Calculated properties

Crystal; Space group; System; Theory; Remark; Core-level Mo 3d binding-energy shift (relative to the perfect crystal) [eV]
2H-molybdenum disulphide; P6₃/mmc; complex formed by a vacancy on the Mo sublattice and H in an interstitial position, 2H polytype, at the measured lattice, charge -3, atom: Mo with 6 S at 2.35 to 2.41 Å, 3.2 Å from the defect; HSE06 ΔSCF on r2SCAN geometries; "such values missed their lab check, which had only other elements; an unsure alignment"; -1.54